bare CoSi2(111), ending in a Si-Co-Si trilayer, N atom (bonded to H and 2 C, and to Si of the surface) of intact adsorbed HNEtMe, coverage 0.91 per nm² by r2SCAN ΔSCF on r2SCAN+rVV10 geometries (remark: not checked against measurements) -> core-level N 1s binding-energy shift (relative to N bonded to H and 2 C in gaseous HNEtMe, after adding the adsorbate-free surface's work function) 1.25 eV, initial-state part of the N 1s shift (relative to N bonded to H and 2 C in gaseous HNEtMe, after adding the adsorbate-free surface's work function) 4.08 eV, final-state (screening) part of the N 1s shift (relative to N bonded to H and 2 C in gaseous HNEtMe, after adding the adsorbate-free surface's work function) -2.83 eV
pristine β-Ga2O3(010), N atom (in H8NSi3; bonded to 3 Si, and to Ga of the surface) of reacted trisilylamine (split into H8NSi3 (on Ga and O) and H (on Ga)), areal coverage of 0.73 per square nanometer by r2SCAN ΔSCF on r2SCAN+rVV10 geometries (remark: not checked against measurements; the surface is metastable, as it has a lower form; other products may be lower) -> ΔBE(N 1s) vs. gas-phase SiH3(NSi2H6) (reference N bonded to 3 Si) 1.12 eV, initial-state contribution to the N 1s core-level shift relative to N bonded to 3 Si in gas-phase SiH3(NSi2H6) 2.57 eV, final-state contribution to the N 1s core-level shift relative to N bonded to 3 Si in gas-phase SiH3(NSi2H6) -1.45 eV
am-SiO2 with a surface concentration of 4.1 Si-CH3 moieties per nm², N atom (in NH; bonded to H, and to C and Si of the surface) of reacted atomic N (turned into CH3N (with CH3 from the slab, on Si)), areal coverage of 0.69 per square nanometer by PBEsol ΔSCF on r2SCAN+rVV10 geometries (remark: not checked against measurements; one small patch, and a learned potential made the glass; other products may be lower) -> ΔBE(N 1s) vs. gas-phase NH3 (reference N bonded to 3 H) -1.24 eV
4H-SiC (#186), nearest-neighbor N_i–S_C pair, 4H polytype, charge +1, on the C site with 4 Si at 1.88 to 1.90 Å, atom: N with 1 C at 1.43 Å and 2 Si at 1.64 to 1.90 Å, part of the defect by HSE06 ΔSCF on r2SCAN geometries (remark: such values missed their lab check) -> ΔE_B(N 1s) relative to N_C (q = +1) -2.23 eV
clean (100) surface of TiN, N atom (bonded to 2 C and Si, and to Ti of the surface) of intact adsorbed SiH3(NMe2), areal coverage of 0.86 per square nanometer by PBEsol ΔSCF on r2SCAN+rVV10 geometries (remark: not checked against measurements; the hole is probably overscreened in this small cell) -> core-level N 1s binding-energy shift (relative to N bonded to 2 C and Si in gaseous SiH3(NMe2), after adding the adsorbate-free surface's work function) -1.76 eV
clean (111) surface of Cu2O, N atom (in H8NSi3; bonded to 3 Si) of reacted trisilylamine (split into H8NSi3 (on Cu and O) and H (on Cu)), areal coverage of 0.81 per square nanometer by r2SCAN ΔSCF on r2SCAN+rVV10 geometries (remark: not checked against measurements; another termination may be more stable; the surface is metastable, as it has a lower form; other products may be lower) -> ΔBE(N 1s) vs. gas-phase SiH3(NSi2H6) (reference N bonded to 3 Si) -0.63 eV, initial-state contribution to the N 1s core-level shift relative to N bonded to 3 Si in gas-phase SiH3(NSi2H6) 1.12 eV, final-state contribution to the N 1s core-level shift relative to N bonded to 3 Si in gas-phase SiH3(NSi2H6) -1.75 eV
BN (#216), point defect B_N, charge +4, atom: N with 5 B at 1.53 to 1.80 Å, 1.6 Å from the defect by PBEsol ΔSCF on r2SCAN geometries (remark: such values missed their lab check) -> N 1s core-level binding energy shift from the defect-free crystal 3.60 eV
Si3N4 on polar GaN surfaces, N atom (bonded to 3 Si at 1.66 to 1.85 Å; 1.7 Å from the defect's centre; 3.6 Å into the amorphous Si3N4 from the interface at the N face (000-1) of GaN) at a Si dangling bond (backed by three N) (charge +1; 4.9 Å into the amorphous Si3N4 from the interface at the N face (000-1) of GaN) in a stack by r2SCAN ΔSCF on HSE06 geometries (remark: atoms' shifts narrowly missed their lab check; one small model of the interface; includes this model's interface dipole) -> N 1s core-level shift relative to the mean binding energy inside defect-free GaN 1.18 eV